Calculated properties

Co-Ru compound Co$_7$Ru (space group No. 229) / DFT (PBEsol) / net spin moment 1.69 μB/atom
lithium chromium nickel oxide (Li$_4$Cr$_3$NiO$_8$) (space group No. 12) / PBE+U / net spin moment 0.62 μB/atom
T-phase BiFeO$_3$, at 1 GPa / DFT-LDA / net spin moment 0.00 μB/atom [lab value: BiFeO3 (perovskite): saturation moment per atom = 0.01 μB (in a saturating field, 5 K, weak ferromagnetism of canted antiferromagnet, epitaxial film, SQUID magnetometry)]
FeMoPPb (space group No. 6) / vdW-DF-C09 / net spin moment 0.23 μB/atom
alpha-Co (space group No. 194), (0001) biaxial strain, ε = -1% / DFT (PBEsol) / net spin moment 1.56 μB/atom [lab value: unstrained Co (P63/mmc): saturation moment per atom = 1.72 μB (from saturation magnetisation)]
Cs4CdMn3F12 (space group R-3m) / PBE+U / net spin moment 0.25 μB/atom
MgFeCr4O8 (space group Imm2), +1.5% uniaxial strain along [100], other dimensions held / DFT (PBE) / net spin moment 0.29 μB/atom
Eu-Pt-Al compound EuPtAl$_9$ (space group No. 194) / PBE+U / net spin moment 0.65 μB/atom
Nb4NiSi (space group P4/mcc) / DFT (PBE) / net spin moment 0.00 μB/atom
iron cobalt nickel boride (Fe$_5$CoNi$_2$B$_8$) (space group No. 6), -1% axial strain in the [100] direction / DFT (PBEsol) / net spin moment 0.21 μB/atom
CaCl2-type VO$_2$ (space group No. 58) / DFT (PBE) / net spin moment 0.33 μB/atom
iron lead silicide (Fe$_4$PbSi$_3$) (space group No. 146) / DFT-LDA / net spin moment 0.46 μB/atom
rubidium cadmium nickel fluoride (RbCdNiF$_6$) (space group No. 74) / PBE+U / net spin moment 0.00 μB/atom
Mn-Fe-Pd-Ni compound MnFePdNi$_5$ (space group No. 123), -2.25% (001) biaxial strain, out-of-plane dimension fixed / DFT (PBEsol) / net spin moment 1.16 μB/atom
FeCoB2 (space group Amm2), +1% uniaxial strain along [100] / DFT-LDA / net spin moment 0.18 μB/atom
Cd2MnO4 (space group Fmmm), at 7.5 GPa / DFT (PBEsol) / net spin moment 0.00 μB/atom
IrRh2Co9 (space group P-62m), +2.25% biaxial strain in the (0001) plane / DFT (PBEsol) / net spin moment 1.40 μB/atom
potassium nickel oxide (K$_2$NiO$_2$) (space group No. 139), (001) biaxial strain, ε = -1.2% / TASK / net spin moment 0.40 μB/atom
VHfS2Se2, sheet / DFT (PBEsol) / net spin moment 0.18 μB/atom
NaLaRuTaO$_6$ (space group No. 216) / DFT (PBE) / net spin moment 0.09 μB/atom
La-Gd-Pt-Bi compound La$_3$GdPt$_4$Bi$_4$ (space group No. 215) / r2SCAN meta-GGA / net spin moment 0.59 μB/atom
SrCaNi4O8 (space group Pmmn) / PBE+U / net spin moment 0.29 μB/atom
vanadium tin telluride (VSnTe$_4$) (space group No. 164) / DFT-LDA / net spin moment 0.24 μB/atom
Co-Mo compound CoMo (space group No. 221), fixed WMo cell / revTPSS / net spin moment 1.24 μB/atom